DFT results

At the HSE06-D3//r2SCAN+rVV10 level, CoCp(CO)2 adsorbed on bare amorphous InGaZnO4 (coverage 0.86 per nm², intact) (remark: not checked against measurements; one small patch, and a learned potential made the glass; a bond of the surface opens) shows an adsorption energy, defined as E(adsorbate/surface) − E(surface) − E(free adsorbate) of -2.39 eV.
At the PBEsol ΔSCF on r2SCAN+rVV10 geometries level, a C atom (in C8H13HfO; bonded to 3 H and C) of the adsorbed product of the step O-H* + Hf(MeCp)2Me(OMe) → O-Hf(MeCp)Me(OMe)* + MeCpH on OH-terminated α-cristobalite SiO2(101) bearing 4.9 single Si–OH groups per square nanometer (surface coverage 0.61 nm⁻²) (remark: its lab check passed, but had no case like this; the product may have lower forms) shows a C 1s core ionization energy (relative to the vacuum level of the surface with no adsorbate, calibrated using one experimental peak) of 290.80 eV.